DFT results

According to HSE06, Ti2Ru3PtAl2 intermetallic in P4/mmm, no. 123 has a calculated energy gap of 0.00 eV.
According to OFR2, SiC (silicon carbide) in C2/m, no. 12 (-1.2% uniaxial deformation along [100]) has a calculated energy gap of 0.37 eV. Experimentally, unstrained SiC (6H) has a band gap of 3.02 eV (at low temperature).
At the LDA level, D03 Fe3Ga (at 4 GPa) shows a calculated energy gap of 0.00 eV.
According to LDA, Zn5S2SeTe2 in R3m, no. 160 (+0.5% uniaxial deformation along [1-100]) (remark: doubtful: the gap is so narrow that the bands may be crossed or inverted) has a calculated energy gap of 0.12 eV.
According to PBEsol, In2Se (indium(I) selenide) in Cmcm, no. 63 has a calculated energy gap of 0.00 eV.
According to OFR2, Ti4GaC2P in P-6m2, no. 187 has a calculated energy gap of 0.00 eV.
At the MS-PBEl level, ScCu2In in Fm-3m (on the lattice of GdCu2In) shows a calculated energy gap of 0.00 eV.
According to PBEsol, PdAuAgGa intermetallic in I-4m2, no. 119 has a calculated energy gap of 0.00 eV.